Calculated properties

Within r²SCAN on HSE06 geometries, a missing oxygen atom next to a missing hafnium atom in monoclinic hafnium oxide (P2_1/c) (charge -3, spin 1/2, on the O site with 3 Hf at a mean 2.08 Å, about C1 symmetry, nucleus: O with 4 Hf at 2.10 to 2.27 Å, 2.1 Å from the atom with the most spin) (remark: in a test radical the isotropic part was over 25% off the all-electron value) is found to have an a_iso(¹⁷O) of -8.09 MHz and a uniaxial hyperfine constant b of the oxygen-17 nucleus (A∥ = a + 2b) of -1.87 MHz.
Magnesium on the silicon site next to arsenic on the silicon site in low quartz (silica) (charge 0, spin 1/2, about C1 symmetry, nucleus: O with 1 Si at 1.61 Å and 1 Mg at 1.87 Å, 2.57 Å from the atom with the most spin) was studied in HSE06 hybrid DFT (remark: HSE06, which gave the structure, may spread the hole too far), where its a_iso(¹⁷O) equals -40.5 MHz, its uniaxial hyperfine constant b of the oxygen-17 nucleus (A∥ = a + 2b) equals -60.7 MHz, its ¹⁷O CQ equals -5.97 MHz, its quadrupole asymmetry parameter equals 0.83, its spin density integrated over the atom's Voronoi cell equals 0.382 electrons and its site-projected net spin of s character (PAW sphere) equals 0.008 electrons.
A nitrogen interstitial in alpha-alumina (charge +2, spin 1/2, about C1 symmetry, nucleus: O with 1 N at 1.37 Å and 3 Al at 1.97 to 2.15 Å, 1.37 Å from the atom with the most spin) was studied in DD-PBE0 on HSE06 geometries (remark: a lower, rearranged state exists), where its a_iso(¹⁷O) equals -12.3 MHz, its uniaxial hyperfine constant b of the oxygen-17 nucleus (A∥ = a + 2b) equals -15.7 MHz, its ¹⁷O CQ equals -12.7 MHz and its spin density integrated over the atom's Voronoi cell equals 0.071 electrons.